First-principles data

At the DFT (PBEsol) level, TaAu2 (I4/mmm, No. 139) shows a density of states within about 0.2 eV of the Fermi level of 0.688 states/eV per atom, a mean Fermi velocity of 3.858 10⁵ m/s, a Drude plasma energy (mean over directions) of 4.292 eV, a Drude plasma energy (in the basal plane) of 4.312 eV, a Drude plasma energy (along c) of 4.252 eV and a resistivity times mean free path, ρλ (mean over directions) of 12.26 10⁻¹⁶ Ω m².
According to DFT-LDA, ordered PtSe1.5Te0.5 (P3m1, No. 156) (under uniaxial strain of +2% in the [1-100] direction) has a density of states within about 0.2 eV of the Fermi level of 0.323 states/eV per atom.
At the r2SCAN meta-GGA level, CaRuAs (P-6m2, No. 187) shows a density of states within about 0.2 eV of the Fermi level of 0.855 states/eV per atom, a Drude plasma energy (mean over directions) of 5.125 eV, a Drude plasma energy (in the basal plane) of 6.024 eV, a Drude plasma energy (along c) of 2.494 eV, a resistivity times mean free path, ρλ (mean over directions) of 10.15 10⁻¹⁶ Ω m² and a resistivity times mean free path, ρλ (in the basal plane) of 7.676 10⁻¹⁶ Ω m².
According to r2SCAN+rVV10, PdPt2Al3 (P4/mmm, No. 123) has a density of states within about 0.2 eV of the Fermi level of 0.291 states/eV per atom.
At the HSE06 hybrid DFT level, Nb3Ru (P4/mmm) shows a density of states within about 0.2 eV of the Fermi level of 0.405 states/eV per atom and a mean Fermi velocity of 6.368 10⁵ m/s.
At the LDA (VWN) level, NbRuPdCu (Pmmm) shows a density of states within about 0.2 eV of the Fermi level of 0.269 states/eV per atom and a mean Fermi velocity of 4.445 10⁵ m/s.
According to DFT (PBEsol), Heusler LuPd2Sn has a density of states within about 0.2 eV of the Fermi level of 0.436 states/eV per atom, a mean Fermi velocity of 5.725 10⁵ m/s, a Drude plasma energy (mean over directions) of 4.734 eV and a resistivity times mean free path, ρλ (mean over directions) of 13.90 10⁻¹⁶ Ω m².
At the r2SCAN meta-GGA level, HfTaPt4 (Pmmm, No. 47) shows a density of states within about 0.2 eV of the Fermi level of 0.274 states/eV per atom, a shear modulus (Hill average) of 81.33 GPa, a Young's modulus (Hill average) of 219.1 GPa, a Poisson's ratio (Hill average) of 0.347, a longitudinal speed of sound in a polycrystal of 4.278 km/s and a transverse speed of sound in a polycrystal of 2.070 km/s.
At the HSE03+SOC level, TaRu3B (Pm-3m) shows a density of states within about 0.2 eV of the Fermi level of 0.207 states/eV per atom.
According to AM05, HfV5 (P-3m1, No. 164) (at the lattice parameters of NbV5) has a density of states within about 0.2 eV of the Fermi level of 1.560 states/eV per atom.
According to mBEEF, ordered PtGe0.5Si0.5 (Cm, No. 8) has a density of states within about 0.2 eV of the Fermi level of 0.304 states/eV per atom.
According to BEEF-vdW, ZrSi2CGe2 (Imm2) (remark: doubtful) has a density of states within about 0.2 eV of the Fermi level of 0.365 states/eV per atom.
At the DFT (PBEsol) level, PdTeSe (Pmn21, No. 31) shows a density of states within about 0.2 eV of the Fermi level of 0.532 states/eV per atom, a Drude plasma energy (mean over directions) of 3.740 eV, a resistivity times mean free path, ρλ (mean over directions) of 18.59 10⁻¹⁶ Ω m² and an energy relative to the P3m1 structure of 59.93 meV/atom.
At the HSEsol level, CaCo2Si2 (I4/mmm) (on the lattice of CaAg2Si2) shows a density of states within about 0.2 eV of the Fermi level of 0.361 states/eV per atom, a spin polarisation near the Fermi level of 2.72 % and a largest spin moment on one atom of 1.003 μB.
At the r2SCAN meta-GGA level, Hf2MnRu (Fm-3m, No. 225) shows a density of states within about 0.2 eV of the Fermi level of 0.754 states/eV per atom, a mean Fermi velocity of 3.932 10⁵ m/s, a spin polarisation near the Fermi level of -67.13 % and a largest spin moment on one atom of 0.793 μB.
At the r2SCAN+SOC level, HfV3CN2 (Imm2, No. 44) shows a density of states within about 0.2 eV of the Fermi level of 0.597 states/eV per atom.
According to AM05, RuB (ruthenium monoboride) (P-6m2, No. 187) (+1% (10-10) biaxial strain) has a density of states within about 0.2 eV of the Fermi level of 0.266 states/eV per atom, a mean Fermi velocity of 6.741 10⁵ m/s, an energy relative to the unstrained cell of 4.205 meV/atom and a mean in-plane stress, positive in tension of 6.984 GPa.
According to r2SCAN+D3(BJ)-ATM, NaReCl6 (R-3, No. 148) has a density of states within about 0.2 eV of the Fermi level of 0.485 states/eV per atom, a spin polarisation near the Fermi level of 100 % and a largest spin moment on one atom of 1.409 μB.
At the rev-vdW-DF2 level, RuPb2 (I4/mcm, No. 140) shows a density of states within about 0.2 eV of the Fermi level of 0.931 states/eV per atom.
At the optB86b-vdW level, NiIr7 (Fm-3m, No. 225) shows a density of states within about 0.2 eV of the Fermi level of 1.129 states/eV per atom, a spin polarisation near the Fermi level of 0.58 % and a largest spin moment on one atom of 0.901 μB.
At the r2SCAN+D3(BJ) level, Bi2S2Te (I4/mmm) shows a density of states within about 0.2 eV of the Fermi level of 0.335 states/eV per atom.
According to DFT (PBEsol), Y3GeTe2 (P-3m1, No. 164) has a density of states within about 0.2 eV of the Fermi level of 0.330 states/eV per atom, a shear modulus (Hill average) of 38.86 GPa, a Young's modulus (Hill average) of 97.46 GPa, an elastic constant C11 of 118.7 GPa, an elastic constant C12 of 33.32 GPa and an elastic constant C13 of 48.87 GPa.
According to DFT (PBEsol), Y4FeRuNi2 (I4/mmm, No. 139) (-0.75% (110) biaxial strain) has a density of states within about 0.2 eV of the Fermi level of 0.469 states/eV per atom, an energy relative to the unstrained cell of 1.316 meV/atom and a mean in-plane stress, positive in tension of -1.568 GPa.
At the DFT-LDA level, ordered TiS1.5Te0.5 (P3m1, No. 156) shows a density of states within about 0.2 eV of the Fermi level of 0.450 states/eV per atom.